orthorhombic WMo2NiB3 [Cmcm], (1 3 0) slab; RPBE (remark: on (130), O next to Mo and W, H to Mo and Ni); energy of H2O's fragments side by side in RPBE -1.28 eV